solid Ru(C12H27P)2(C3H5O3)2(CO)2 (C12H27P has SMILES CCCCP(CCCC)CCCC, C3H5O3 has SMILES COCC(=O)[O-]) (molecular solid crystallizing in C2/c, primitive cell containing 2 formula units) was studied in rev-vdW-DF2 (remark: this method missed its lab check on differences between like compounds; this functional's sublimation energies depend on the pseudopotentials), where its energy of sublimation in the static-lattice approximation equals 225.6 kJ mol⁻¹, its heat of sublimation at 298 K (approximated as static energy − 2RT) equals 220.7 kJ mol⁻¹, its negative of the intermolecular contribution to the lattice energy (−U<sub>inter</sub>) equals 246.3 kJ mol⁻¹ and its molecular relaxation energy (gas-phase minimum minus isolated molecule at its crystal geometry) equals -20.7 kJ mol⁻¹. the elementary step CO<sub>2</sub>* + * → CO* + O* on tetragonal MoSi<sub>2</sub>(112) with Si termination was studied in harmonic transition-state theory on r²SCAN+rVV10//rev-vdW-DF2 (remark: the same calculation in rev-vdW-DF2 missed its lab check on barriers), where its log₁₀ of the forward rate constant k<sub>f</sub> (s⁻¹) at 200 °C equals 6.7, its log₁₀ of the forward rate constant k<sub>f</sub> (s⁻¹) at 300 °C equals 8.0, its log₁₀ of the forward rate constant k<sub>f</sub> (s⁻¹) at 400 °C equals 8.9, its log10 of the backward rate constant in site⁻¹ s⁻¹ at 300 °C and unit coverages equals 7.5 and its log10 of the reactive sticking probability at 300 °C equals -0.8.